First-principles data

Crystal & Space group & Case & Functional & Remark & Result \\
\hline
Al(CH$_{3}$)F$_{2}$* → Al(CH$_{3}$)F* + F* on Al/Ru-terminated RuAl(110) & - & - & harmonic transition-state theory on r2SCAN+rVV10//rev-vdW-DF2 & the same calculation in rev-vdW-DF2 missed its lab check on barriers; the slab's lower magnetic state isn't used & log10 of the forward rate coefficient in s⁻¹ at 200 °C 7.5; log10 of the forward rate coefficient in s⁻¹ at 300 °C 8.7; log10 of the forward rate coefficient in s⁻¹ at 400 °C 9.6; lg(k$_{rev}$/s⁻¹) at 300 °C, site-normalised, unit coverages 13.1; log₁₀ of the surface reaction probability per collision from the gas phase at 300 °C 0.0 \\
a-Ga-Zn-O (cation ratio Ga:Zn = 1:5) & - & O atom (of a hydroxyl; neighbours Zn at 1.97 Å (which has 4 O), Zn at 2.04 Å (4 O), Zn at 2.12 Å (5 O); H at 0.987 Å; 0.99 Å from the defect) at interstitial H (charge +1; as a hydroxyl; nearest metals Zn at 2.4 Å, Zn at 2.4 Å, Zn at 2.5 Å, Zn at 2.5 Å and Zn at 2.7 Å), 1 eV broadening, energy scale calibrated to ZnO's measured peak & r2SCAN with half a core hole & not checked against measurements; a learned potential made the glass & σ$_{peak}$ (O K-edge absorption, 1st of 3 peaks) 1.34 Mb; O K-edge XANES peak height (absolute cross section, 2nd of 3 peaks) 1.32 Mb; σ$_{abs}$ at the 3rd of 3 O K-edge peaks 0.47 Mb \\
amorphous 1:4:1 indium-gallium-zinc oxide & - & Ga atom (bonded to 5 O; to 4 O without the defect; 2.70 Å from the defect) at interstitial H (charge -1; as a hydroxyl; nearest metals Zn at 2.4 Å, Ga at 2.4 Å, Ga at 2.4 Å, Ga at 2.5 Å and Ga at 2.7 Å) & HSE06 on r2SCAN geometries & such values missed their lab check; a learned potential made the glass; metals trap two of the electrons, and in HSE06 such forms are almost never as stable as charge +1; includes a lasting rearrangement of the glass & ⁷¹Ga quadrupolar coupling constant C_Q -9.7 MHz \\
gas-phase ion-pair formation e⁻ + Htriaz → (CH3)2CHNHNNC(CH3)2⁺ + H⁻ + e⁻ & - & parent molecule: 1,3-diisopropyltriazene & CCSD(T)//ωB97X-D3(BJ) & not checked against measurements & thermodynamic energy threshold E$_{thr}$ at 0 K 8.65 eV \\
Y/Mo co-doped tetragonal ZrO$_{2}$ (P42/nmc) with 6.25% Y and 3.12% Mo on the cation sites & - & stress-free, one quasi-random Zr29Y2MoO64 cell & r2SCAN+rVV10 & - & mass density 6.048 g/cm3; effective infrared-active mode frequency 237 cm⁻¹ \\
interstitial H in amorphous In-Y oxide (In:Y = 5:1) & - & charge -1, as a hydroxyl whose O is bonded to In at 2.17 Å, Y at 2.25 Å, with the next O 1.82 Å from H & DFT-r2SCAN & a learned potential made the glass; this method's wavenumbers just missed their lab check & O-H stretching frequency in the harmonic approximation 3257 cm⁻¹; interatomic distance of the O–H bond 0.988 Å; Bader net charge on hydrogen 0.59 e \\
V_N carrying 2 extra F atoms near the HfO$_{2}$/GaN(0001) heterointerface & - & 1.5 Å into the GaN from interface 1, the Ga face, (0001), of GaN against HfO2 & DFT-HSE06 & one site in one model; the defect moves or rebonds away from this site; includes a wider rearrangement of the stack; not checked against measurements & binding energy (positive if bound) relative to 2 separate atoms of interstitial F 5.1 Å into the GaN (Fermi level at the VBM of GaN) 7.44 eV; binding energy (positive if bound) relative to 2 separate atoms of interstitial F 5.1 Å into the GaN (Fermi level at mid-gap of GaN) 7.44 eV; binding energy (positive if bound) relative to 2 separate atoms of interstitial F 5.1 Å into the GaN (Fermi level at the CBM of GaN) 4.37 eV \\
amorphous 1:2:1 indium-gallium-zinc oxide & - & H atom (of a hydroxyl; nearest O at 0.968 and 2.55 Å; its O has In at 2.26 Å (which has 6 O), Zn at 2.34 Å (5 O), Zn at 2.42 Å (5 O), In at 2.64 Å (6 O)) at interstitial H (charge -1; as a hydroxyl; nearest metals In at 2.5 Å, Zn at 2.6 Å, In at 2.7 Å, In at 2.7 Å and Zn at 2.8 Å) & HSE06 on r2SCAN geometries & such values missed their lab check, which had only other elements; a learned potential made the glass; it may ionize in a larger cell; metals trap two of the electrons, and in HSE06 such forms are almost never as stable as charge +1; includes a lasting rearrangement of the glass & ²H QCC (C_Q) 0.297 MHz; asymmetry η$_{Q}$ of the quadrupole coupling tensor 0.04 \\
nitrogen-substituted Hf$_{0.5}$Zr$_{0.5}$O$_{2}$ in the antipolar orthorhombic Pbca structure (3.12% of anion sites substituted, compensating vacancies on 1.56% of oxygen sites) & - & clamped to the polar phase's (111) plane at -2% biaxial strain, in its own lowest orientation, one quasi-random Hf16Zr16O61N2 cell & DFT-PBEsol & not checked against measurements & total energy relative to the ferroelectric orthorhombic (Pca2_1) film -12.5 meV per formula unit \\
4H-SiC & No. 186 & pair made of a magnesium-on-silicon substitution and a magnesium-on-silicon substitution, 4H polytype, charge -1, spin 3/2, on the hexagonal site of Si and the quasi-cubic site of Si, about C1 symmetry, nucleus: C with 2 Si at 1.80 Å and 2 Mg at 2.07 to 2.09 Å, with the most spin & DD-PBE0 on HSE06 geometries & - & ¹³C isotropic hyperfine parameter a$_{iso}$ 13.8 MHz; dipolar ¹³C hyperfine coupling constant T (A∥ = a$_{iso}$ + 2T) 16.8 MHz; local spin population from Voronoi analysis 0.618 electrons \\
a 5-atom Pd cluster on a free monolayer of MoS2, with one top S in 16 missing & - & lowest heaped or upright form & r2SCAN+rVV10 & - & shortest Pd-Pd distance in the cluster 2.56 Å; closest contact with a surface S atom 2.32 Å; net Bader charge of the cluster 0.08 e; net spin magnetization of the cluster by Hirshfeld partitioning 1.9 μB; binding energy of the cluster to the surface, relative to the free cluster in the same frozen geometry (positive if bound) 6.60 eV \\
tetragonal Ru$_{2}$Al$_{3}$ & No. 139 & interstitial helium atom, under 1 bar of He, if no compound forms & RPBE on rescaled r2SCAN geometries & not checked against measurements & log10 of the helium solubility (atoms per host atom) at 100 °C -65.5; log10 of the helium solubility (atoms per host atom) at 400 °C -39.3; log10 of the helium solubility (atoms per host atom) at 800 °C -27.0 \\
aqueous AlCl2(H2O)-NHAl(OH)2(H2O) + HF2⁻ reaction (Al–N cleavage, AlN cluster model) & - & 3 additional explicit water molecules, 1 M etchant, pathway in which the metal first binds the incoming group & ωB97M-V/SMD//B3LYP-D4 & this method missed its lab check; includes the metal's uptake of water; the metal may hold too few waters; forms with a further bridge, which can be much lower, were left out & ΔG(separated reactants → reactant complex) at 25 °C -19.6 kJ/mol; Gibbs energy of activation Δ‡G for TS1 measured from the isolated reactants (formation of the Al-F bond, 25 °C) 1.1 kJ/mol; Gibbs free energy at 25 °C of intermediate Int1 (after the metal binds a new ligand other than water, before bond cleavage) referenced to the infinitely separated reactants -42.6 kJ/mol; G(TS2) − G(separated reactants) at 25 °C (TS2: Al–F formation + 2 H transfers) -15.1 kJ/mol; Gibbs free energy of the second intermediate (bond intact, new non-water ligand on the metal) relative to the separated reactants at 25 °C -69.3 kJ/mol; Gibbs energy ΔG of the Al–N bond-breaking transition state TS3 at 25 °C referenced to infinitely separated reactants -25.6 kJ/mol \\
amorphous ZrF$_{4}$ (a-ZrF$_{4}$) & - & reaction Zr(hfac)3* + F* + Hhfac(g) → Zr(hfac)4* + HF(g) at a top Zr atom (originally bonded to 6 F), 1.39 nm² cell & HSE06-D3(BJ)//r2SCAN+rVV10 & not checked against measurements; a state may be metastable; crowded by its periodic images; one site of one small amorphous model & energy of reaction for ligand uptake 0.90 eV \\
SiMe4 adsorbed on hydroxylated monoclinic HfO2(001), with 7.6 bridging OH per nm² & - & coverage 0.95 per nm², intact & r2SCAN+rVV10 & - & closest nonbonded contact between adsorbate H and surface Hf 2.98 Å \\
tetragonal MoSi$_{2}$ & No. 139 & diffusion of interstitial fluorine, at the highest saddle for diffusion within the (001) plane, F next to 2 Si and 1 Mo & DFT-r2SCAN & - & shortest fluorine-silicon distance 1.68 Å; shortest fluorine-molybdenum distance 2.09 Å; distance between the F atom and the closest Si site of the perfect lattice 1.11 Å; F hop length 1.86 Å \\
Rh(111) + 4.0 O/nm² (adsorbed on the bare surface) & - & 0.75 nm² cell & r2SCAN+rVV10 & r2SCAN+rVV10's magnetism here may be an artefact; this method missed its lab check on level shifts & work function 5.75 eV; ΔΦ relative to the unmodified surface 0.51 eV \\
the first transition state in the aqueous cleavage of the Sn-O bond of Sn(OH)3-OGa(OH)2(H2O) (a cluster model of an oxide of In, Ga, Zn or Sn, such as IGZO or ITO) by HF & - & 3 further explicit waters, etchant at 1 mol/L, a path on which the metal first binds the new group; at this point: Sn-F forms and H transfer & B3LYP-D4/C-PCM & - & Sn–O distance to the leaving group 2.170 Å; magnitude of the imaginary frequency ν‡ 61 cm⁻¹; Sn···F distance for the bond being formed 3.186 Å; ∠(forming bond, bond to LG) 84 deg \\
HfO$_{2}$/SiO$_{2}$ on a (001)-oriented silicon substrate & - & O atom (bonded to 3 Hf at 2.02 to 2.35 Å; 1.8 Å from the defect's centre; 4.9 Å into the amorphous HfO2 from the SiO2/HfO2 interface nearest the channel's lower face) at an O vacancy (charge +2; 4.5 Å into the amorphous HfO2 from the SiO2/HfO2 interface nearest the channel's upper face) in a stack & r2SCAN ΔSCF on HSE06 geometries & atoms' shifts narrowly missed their lab check; one small model of the interface; includes a wider rearrangement of the stack; a final state kept from drawing electrons into an empty level; without the defect, a final state kept from drawing electrons into an empty level & O 1s core-level shift relative to the same atom in the defect-free structure 0.19 eV \\
bare Ru(0001) & - & ordered monolayer of the sulfonic acid C6H6O3S (R-SO3H → RSO3* + ½ H2, R = phenyl), 4.54 molecules per nm², 2 per cell & rev-vdW-DF2 & this kind of calculation missed its lab check; such changes were mostly too negative & change in work function after coating (Δφ) -3.04 eV \\
aqueous cleavage of the Si-O bond of Si(OH)3-OSO2OH (a cluster model of SiO2 in sulfuric acid) by H3PO4 with H3O⁺ & - & 3 further explicit waters, etchant at 1 mol/L, its parts already together, associative path & r2SCAN-D4/SMD//B3LYP-D4 & this method missed its lab check; the change with temperature is unreliable & log10 of the Eyring rate constant per bond (s⁻¹) at 80 °C and 1 M preassociated etchant 6.2; log10 of the Eyring rate constant per bond (s⁻¹) at 160 °C and 1 M preassociated etchant 6.1 \\
cubic CoSi$_{2}$ & No. 225 & hafnium-on-silicon substitution & DFT-r2SCAN & not checked against measurements & dissolution energy of Hf with elemental bulk Hf and Si as reference states 0.71 eV \\
H-terminated Si(100)-(2×1) with one H per dimer atom & - & reaction Si-H* + AlCl3 → Si-Cl* + AlHCl2 (ligand's swap with surface hydrogen), 1.18 nm² cell & r2SCAN+rVV10 & - & TS bond length of the new Si-Cl bond 2.52 Å; TS bond length of the new Al-H bond 1.66 Å; TS bond length of the scissile Si-H bond 1.82 Å; TS bond length of the scissile Al-Cl bond 2.20 Å \\
H-terminated Ge(100)-(2×1) (one H per dimer atom) & - & band of the C-H stretch of CH2 bonded to C and N (the lower in wavenumber of 2 such; one mode per cell) at the reacting site after the step Ge-H* + Hf(NEtMe)4 → Ge-NEtMe* + HfH(NEtMe)3, 1.3 nm² cell & rev-vdW-DF2 & not checked against measurements; the product may have lower forms & I$_{IR}$ per cell (E ⊥ surface) 0.3 km/mol \\